According to DFT-PBEsol, CoNiCu$_{2}$ [#156] ((0001)-plane biaxial strain: -1.6%) has a unit-cell parameter a of 2.441 Å, a c-axis length of 16.52 Å, a density ρ of 9.534 g cm⁻³, a mean nearest-neighbor separation of 2.431 Å, a shortest Cu–neighbor distance in the first coordination shell of 2.441 Å and a longest Cu–neighbour distance in the first coordination sphere of 2.550 Å. At the DFT-PBEsol level, lithium hexafluoromanganate(IV) [#136] shows a unit-cell parameter a of 4.570 Å, a c-axis length of 8.780 Å, a density ρ of 3.311 g cm⁻³, a mean nearest-neighbor separation of 1.857 Å, a shortest F–neighbor distance in the first coordination shell of 1.815 Å and a longest F–neighbour distance in the first coordination sphere of 2.040 Å.